Calculated properties

A surface Ru atom (bonded to 4 H and 9 Ru; 0.1 Å above the adsorbate-free surface's top heavy atom) beside intact adsorbed NH on 1 ML H(fcc)/Ru(0001) (adsorption density 0.99 nm⁻²) was studied in RPBE ΔSCF on r2SCAN+rVV10 geometries (remark: at best metastable, as a reacted form is lower; a bond of the surface opens), where its core-level Ru 3d5/2 binding energy (from the Fermi level, calibrated to one measured line) equals 279.94 eV and its core-level Ru 3d5/2 binding-energy shift (relative to the substrate's own line) equals -0.06 eV.